Relaxed structures from a DFT study of B on Si's site next to C on Si's site in SiC (P63mc); 4H polytype, on the quasi-cubic site of Si and the quasi-cubic site of Si

They can include metastable forms, forms that only their symmetry keeps from distorting, and reference structures, such as a clean host or a free molecule. Many lattices were held, and may come from another functional. Learned potentials proposed many of the starting structures, and made any amorphous part.

A supercell with the defect (1 B, 81 C and 78 Si atoms, net moment 1 μB), relaxed in HSE06:
160
Lattice="-6.1558 10.6622 0 7.6948 -2.6655 -10.0772 -12.3116 -5.3311 0" pbc="T T T"
Si 0.102 -5.379 -10.062
Si 1.562 -2.666 -10.067
Si 4.611 -2.662 -10.074
Si -6.158 0.029 -10.068
Si -3.093 0.024 -10.072
Si 0.01 -0.015 -10.074
Si -7.64 2.648 -10.07
Si -1.597 2.63 -10.056
Si -0.06 5.332 -10.069
Si 3.056 5.327 -10.076
B -3.066 5.72 -9.937
C -4.615 2.656 -8.411
C -3.07 5.367 -8.334
C -6.153 -5.329 -8.19
C -3.072 -5.332 -8.189
C -7.696 -2.661 -8.189
C -4.616 -2.669 -8.189
C -1.538 -2.668 -8.187
C 1.54 -2.653 -8.181
C 4.62 -2.654 -8.187
C -9.238 -0.002 -8.184
C -6.158 -0.006 -8.184
C -3.078 -0.008 -8.188
C 0.001 0 -8.184
C 3.078 0.009 -8.188
C -10.768 2.666 -8.19
C -7.694 2.662 -8.186
C -1.544 2.667 -8.185
C 1.533 2.667 -8.187
C -6.153 5.333 -8.188
C 0.001 5.336 -8.187
Si -4.594 4.44 -7.667
Si -4.613 -6.221 -7.561
Si -6.157 -3.552 -7.559
Si -3.077 -3.558 -7.555
Si 0.002 -3.553 -7.558
Si -7.698 -0.889 -7.551
Si -4.618 -0.896 -7.556
Si -1.539 -0.891 -7.557
Si 1.541 -0.88 -7.551
Si 4.616 -0.882 -7.561
Si -9.234 1.775 -7.556
Si -6.138 1.784 -7.608
Si -3.098 1.78 -7.611
Si -0.005 1.779 -7.557
Si 3.078 1.783 -7.554
Si -7.69 4.44 -7.561
Si 1.533 4.443 -7.557
Si -1.556 4.464 -7.606
Si -3.076 7.117 -7.57
Si 0.001 7.113 -7.56
C -7.702 -6.223 -5.669
C -9.23 -3.551 -5.652
C -6.159 -3.558 -5.663
C -3.081 -3.56 -5.657
C -10.777 -0.89 -5.662
C -7.695 -0.893 -5.651
C -4.619 -0.904 -5.656
C -1.541 -0.89 -5.659
C 1.541 -0.884 -5.654
C -12.314 1.778 -5.663
C -9.237 1.774 -5.657
C -6.142 1.78 -5.693
C -3.096 1.776 -5.698
C -0.004 1.777 -5.663
C -10.775 4.438 -5.666
C -7.7 4.441 -5.663
C -4.608 4.43 -5.729
C -1.552 4.448 -5.696
C -6.161 7.11 -5.66
C -3.08 7.104 -5.671
Si -6.162 -5.338 -5.057
Si -7.689 2.662 -5.051
Si -4.615 2.67 -5.06
Si -1.551 2.669 -5.065
Si -6.151 5.325 -5.064
Si -3.084 5.326 -5.061
Si -0.009 5.33 -5.051
Si -9.227 -5.328 -5.027
Si -7.685 -2.669 -5.016
Si -4.619 -2.681 -5.025
Si -1.548 -2.665 -5.028
Si -9.236 -0.003 -5.034
Si -6.15 -0.002 -5.042
Si -3.084 -0.002 -5.044
Si -0.001 0.001 -5.036
Si -10.777 2.666 -5.032
Si 1.538 2.666 -5.036
Si -9.241 5.328 -5.031
Si -4.619 7.998 -5.041
Si -1.539 7.998 -5.038
C -12.318 -0.007 -3.158
C -7.693 2.655 -3.156
C -4.618 2.67 -3.164
C -1.544 2.662 -3.165
C -12.327 5.313 -3.189
C -6.164 5.328 -3.162
C -3.086 5.331 -3.163
C -9.221 -5.332 -3.13
C -10.766 -2.67 -3.147
C -7.673 -2.678 -3.106
C -4.623 -2.701 -3.126
C -9.234 -0.009 -3.142
C -6.148 -0.009 -3.143
C -3.085 -0.009 -3.146
C 0.002 -0.002 -3.145
C -13.851 2.667 -3.14
C -10.785 2.664 -3.133
C -9.254 5.322 -3.131
C -7.714 7.998 -3.129
C -4.623 7.996 -3.149
Si -7.657 -4.471 -2.484
Si -10.762 -4.446 -2.516
Si -12.31 -1.783 -2.528
Si -9.219 -1.79 -2.51
Si -6.118 -1.787 -2.474
Si -3.115 -1.791 -2.481
Si -13.853 0.889 -2.527
Si -10.778 0.883 -2.521
Si -7.689 0.878 -2.521
Si -4.615 0.896 -2.523
Si -1.54 0.884 -2.526
Si -15.394 3.55 -2.513
Si -9.234 3.541 -2.516
Si -12.319 3.58 -2.496
Si -6.158 3.553 -2.528
Si -3.077 3.557 -2.53
Si -10.829 6.175 -2.495
Si -7.714 6.216 -2.519
Si -4.626 6.218 -2.526
Si -6.167 8.882 -2.515
C -10.729 -4.451 -0.621
C -12.294 -1.785 -0.627
C -9.176 -1.814 -0.617
C -6.012 -1.818 -0.557
C -13.839 0.91 -0.627
C -10.78 0.894 -0.624
C -7.681 0.867 -0.624
C -4.61 0.908 -0.623
C -1.53 0.88 -0.627
C -15.404 3.544 -0.617
C -9.223 3.523 -0.619
C -6.159 3.557 -0.628
C -3.067 3.566 -0.629
C -12.326 3.713 -0.559
C -10.996 5.863 -0.612
C -13.661 6.101 -0.553
C -7.757 6.217 -0.621
C -4.637 6.218 -0.626
C -9.358 8.848 -0.563
C -6.188 8.878 -0.62
Si -13.844 -2.667 -0.004
Si -10.744 -2.675 -0.002
Si -15.393 0.013 -0.004
Si -12.311 -0.004 -0.003
Si -9.223 -0.015 0
Si -4.613 2.681 -0.003
Si -18.452 5.325 -0.003
C -12.322 5.287 -0.003
Si -6.187 5.332 -0.002
